Simulation summary

Al5Ga2PAs6 (Cm) | PET-OMAD-S (machine-learned potential) | heat of formation -0.41 eV atom⁻¹
Mg2Ti3SnO10 (Cm) | LDA (remark: doubtful) | CBM effective mass 2.70 m0
ordered MoAs0.5P0.5(1 0 0) (Pmn2_1), 9.9 Å slab | PBE | work function 4.37 eV
Sn3Hg(0001) (P6_3/mmc), 8.2 Å slab | PBE (remark: doubtful) | density of states N(E) averaged over approximately EF ± 0.2 eV 0.553 states/eV per atom
Ti8CN3 (Cmmm) | r2SCAN | density of states N(E) averaged over approximately EF ± 0.4 eV 0.477 states/eV per atom
ZrP2 (Pnma), (010) surface, 3.5 Å film | PBEsol | average nearest-neighbor distance 2.330 angstrom | slab thickness between the outermost nuclei 2.055 angstrom | shortest interatomic distance 2.212 angstrom
GaAl5Sb2As4 (P3m1) | PBEsol (remark: doubtful: the gap is so narrow that the bands may be inverted) | directionally averaged hole effective mass (harmonic mean) 0.165 m0
HfZr3O8 (Amm2) | HSE06@PBE | calculated largest eigenvalue gap in the neighborhood of the Fermi level 6.174 eV | calculated energy gap between occupied and unoccupied states 6.174 eV